DFT results

The reaction Ru(tmm)(CO)3 → Ru(tmm)(CO)2* + CO (Ru(tmm)(CO)3 = tricarbonyl(trimethylenemethane)ruthenium) at a full inhibitor layer of acetic acid (bound by AcOH + OH* → C2H3O2* + H2O; 3.4 per nm²) on amorphous WO3 with 4.1 OH/nm² (model of the native oxide on W) (1.46 nm² periodic slab, gas held at 10 Pa) was studied in transition-state theory on optB88-vdW//r2SCAN+rVV10 (remark: not checked against measurements; from a constrained structure, not a true saddle; one patch of a glass that a learned potential made; with estimated vibrations), where its log10 of the site-normalized net reaction rate in s⁻¹ at 150 °C, with competing channels neglected equals -9.0, its log10 of the site-normalized net reaction rate in s⁻¹ at 250 °C, with competing channels neglected equals -7.5 and its log10 of the site-normalized net reaction rate in s⁻¹ at 350 °C, with competing channels neglected equals -6.3. Within transition-state theory on HSE06-D3(BJ)//r2SCAN+rVV10, the reaction C6H6N* + H2 → aniline + H* at a full inhibitor layer of aniline (bound by aniline + OH* → C6H6N* + H2O; 4.2 per nm²) on OH-terminated amorphous HfO2 (6.7 OH nm⁻²) (1.19 nm² periodic slab, gas held at 10 Pa) (remark: r2SCAN+rVV10 missed its lab check on layers' densities and losses; a lower path may exist; one patch of a glass that a learned potential made; the loss may only thin the layer) is found to have a log10 of the site-normalized net reaction rate in s⁻¹ at 150 °C, with competing channels neglected of -11.5, a log10 of the site-normalized net reaction rate in s⁻¹ at 250 °C, with competing channels neglected of -7.9, a log10 of the site-normalized net reaction rate in s⁻¹ at 350 °C, with competing channels neglected of -5.9 and a log10 of the site-normalized net reaction rate in s⁻¹ at 450 °C, with competing channels neglected of -4.7. Within transition-state theory on ωB97M-V//r2SCAN+rVV10, the reaction C3H7Cl2Si* + H* → C3H8 + Cl2Si* at a full inhibitor layer of trichloro(propyl)silane (bound by Si(nPr)Cl3 + H* → SiC3H7Cl2* + HCl; 2.6 per nm²) on amorphous Si3N4 with 4.3×10¹⁴ cm⁻² NH2 and 4.3×10¹⁴ cm⁻² NH (slab cell with a surface area of 1.16 nm²) (remark: r2SCAN+rVV10 missed its lab check on layers' densities and losses; its edge-sharing tetrahedra may be unusually reactive; one patch of a glass that a learned potential made; the loss may only thin the layer; the slab has a lower form; with estimated vibrations) is found to have a log10 of the site-normalized net reaction rate in s⁻¹ at 150 °C, with competing channels neglected of -27.9, a log10 of the site-normalized net reaction rate in s⁻¹ at 250 °C, with competing channels neglected of -20.0, a log10 of the site-normalized net reaction rate in s⁻¹ at 350 °C, with competing channels neglected of -14.6 and a log10 of the site-normalized net reaction rate in s⁻¹ at 450 °C, with competing channels neglected of -10.7. The reaction Ru(tmm)(CO)3 → Ru(tmm)(CO)3* (between the inhibitors; Ru(tmm)(CO)3 = tricarbonyl(trimethylenemethane)ruthenium) at a full inhibitor layer of pivalic acid (bound by tBuCOOH → C5H9O2* + ½ H2; 3.8 per nm²), less one molecule per cell, on bare Ru(0001) surface (1.57 nm² periodic slab, gas held at 10 Pa) was studied in transition-state theory on rev-vdW-DF2//r2SCAN+rVV10 (remark: not checked against measurements; from a constrained structure, not a true saddle; the inhibitors move aside, over an unknown barrier; the top may be a constrained point on the way into the layer; with estimated vibrations), where its log10 of the site-normalized net reaction rate in s⁻¹ at 150 °C, with competing channels neglected equals -6.6, its log10 of the site-normalized net reaction rate in s⁻¹ at 250 °C, with competing channels neglected equals -5.7 and its log10 of the site-normalized net reaction rate in s⁻¹ at 350 °C, with competing channels neglected equals -5.0.